DFT results

DD-PBE0 on HSE06 geometries gives a Vac_{Si} center in 4H-SiC (4H polytype, charge -2, spin 1, on the quasi-cubic site of Si, about Cs symmetry, nucleus: C with 4 Si at 1.88 to 1.89 Å, 3.13 Å from the atom with the most spin) (remark: not fully relaxed) an A_iso(¹³C) of -8.49 MHz, a dipolar ¹³C hyperfine coupling constant T (A∥ = a_iso + 2T) of -1.06 MHz and a ∫(ρ↑ − ρ↓) dV over the atom's Voronoi cell of 0.040 electrons.